Computed values

Q: What does DFT-LDA give for a phosphorus dopant on a nitrogen site (next to 1 Ga and 3 In) in As1 Ga1 In1 N1 (space group Cm, No. 8) (substituted fraction x = 1/8)?
A: The DOS within ~0.4 eV of EF is 0.151 states/eV per atom.

Task: estimate the r²SCAN result for B1 N1 Ti2 (001) (space group Cmcm, No. 63) (4.5 Å thick layer).
Answer: DOS within ~0.2 eV of EF 0.441 states/eV per atom

Q: What does r²SCAN give for a neutral vacant zirconium site in N1 Sc1 Zn1 Zr2 (space group P4/mmm, No. 123) (30-atom cell, μi = μi(pure element))?
A: The formation enthalpy is 2.11 eV.

Task: estimate the PET-OMAD-S (machine-learned potential) result for Pb5 S4 Te1 (001) (space group Immm, No. 71) (10.6 Å thick layer).
Answer: specific surface energy 0.51 J/m2

Q: What does HSE give for an yttrium dopant on a gadolinium site in Ag1 Gd1 Mg1 (space group P31m, No. 157) (substituted fraction x = 1/9) (remark: not the ground state; doubtful: it includes the strain energy of another functional's geometry)?
A: The energy of substitution is -0.12 eV.

Task: estimate the GGA-PBEsol result for Co1 Cu2 Pt1 (110) (space group P4mm, No. 99) (7.5 Å thick layer).
Answer: DOS within ~0.2 eV of EF 0.963 states/eV per atom, spin polarisation near the Fermi level -59.09 % and largest local magnetic moment (spin contribution) 1.914 Bohr magnetons

Task: estimate the SCAN+rVV10 result for Ta3V2S8 (space group C2/m).
Answer: magnetic moment per atom 0.24 μB per atom

Measurements on undoped Pt1 S1 (tetragonal, B17, P42/mmc) find an optical gap of 0.8 eV (polycrystal).
Task: estimate the r²SCAN result for a silicon dopant on a sulfur site in Pt1 S1 (space group P42/m, No. 84) (with 12.5% silicon).
Answer: calculated maximum bandgap in the neighbourhood of the Fermi energy 0.220 eV and calculated occupied-unoccupied gap 0.220 eV

Task: estimate the r²SCAN result for Cr1 Pd1 V2 (space group Ama2, No. 40) (remark: doubtful).
Answer: spin polarisation near the Fermi level -12.34 %, polycrystalline shear modulus in the Voigt-Reuss-Hill approximation 89.85 GPa, isotropic Young's modulus in the Voigt–Reuss–Hill (VRH) scheme 227.1 GPa, Γ-point frequency of the computational cell's topmost phonon branch 281.0 1/cm, largest local magnetic moment (spin contribution) 2.523 Bohr magnetons and ν_VRH 0.264

Task: estimate the DFT-LDA result for Fe1 Ga1 Ir1 (space group P-62m, No. 189) (remark: doubtful: it includes the strain energy of another functional's geometry).
Answer: enthalpy of formation -0.15 eV per atom

Q: What does r2SCAN+D4 give for the (11-20) surface of Ba2AuN (space group R3m) (7.9 Å film)?
A: The EA is 1.54 eV.

Q: What does HSE give for NaCuBrI (space group P3m1)?
A: The calculated minimum direct band gap is 2.870 eV.

Q: What does HSE give for a vanadium dopant on a molybdenum site in C1 Mo2 Si1 (space group P-6m2, No. 187) (substituted fraction x = 1/18)?
A: The energy of substitution is -0.28 eV.

Task: estimate the GGA-PBEsol result for Li1 Se2 Tl1 (110) (space group I-42d, No. 122) (10.5 Å thick layer).
Answer: IP 5.91 eV

Task: estimate the HSE result for F6 Pb2 Sr1 (space group Immm, No. 71).
Answer: cell length a 4.177 Å, cell length b 5.908 Å, c-axis length 12.52 Å, crystal density 6.622 g cm⁻³, mean nearest-neighbor separation 2.535 Å and separation of the closest pair of atoms 2.521 Å

Q: What does GGA-PBEsol give for SnSi2N4 (space group Pm)?
A: The volume per atom is 12.2 Å³ per atom.

Task: estimate the PBEsol+DMFT result for Co3 Si1 (111) (space group Pm-3m, No. 221) (11.9 Å thick layer).
Answer: largest persistent d-electron local moment in the paramagnet 0.781 Bohr magnetons, instantaneous d-shell moment (maximum over sites) 1.585 Bohr magnetons and ratio of the quasiparticle effective mass to the band mass 2.041

Q: What does r²SCAN give for Cu1 Pd1 Sn1 (space group I4/mmm, No. 139)?
A: The volume per atom is 16.6 Å³ per atom.

Task: estimate the DFT-LDA result for Al1 As5 Ga3 In3 P2 (space group Cm, No. 8) (remark: doubtful: it includes the strain energy of another functional's geometry).
Answer: mixing enthalpy with respect to Cm In3Al4P2As5 and Cm In3Ga4P2As5 0.028 meV per atom

Task: estimate the OFR2 result for Sc5RuPd4 (space group P4/mmm).
Answer: DOS within ~0.4 eV of EF 0.556 states/eV per atom

Q: What does r²SCAN give for As2 Sb1 Te6 Tl3 (space group C2/m, No. 12)?
A: The enthalpy of formation is -0.17 eV per atom.

Task: estimate the HLE16 result for a niobium dopant on a vanadium site in Se1 V1 (space group Cmcm, No. 63) (substituted fraction x = 1/16).
Answer: total magnetization of the cell 0.004 Bohr magnetons and largest local magnetic moment (spin contribution) 2.956 Bohr magnetons

Task: estimate the DD-r2SCANH result for a selenium dopant on an oxygen site in K1 Na1 O2 Zn1 (space group C2/c, No. 15) (with 25% selenium).
Answer: calculated maximum bandgap in the neighbourhood of the Fermi energy 4.353 eV and calculated occupied-unoccupied gap 4.353 eV

Task: estimate the HSE result for a niobium dopant on a tantalum site (site 2 of 3) in Mo1 Ta6 (space group I4/mmm, No. 139) (substituted fraction x = 1/30).
Answer: DOS within ~0.4 eV of EF 0.940 states/eV per atom